- ferroelectric orthorhombic HfO2, pair made of substitutional Al on the Hf site and substitutional Al on the Hf site: hybrid DFT (HSE06) (remark: the host may rearrange around Al_Hf–Al_Hf(0); shallow levels aren't counted) highest stable charge 0 e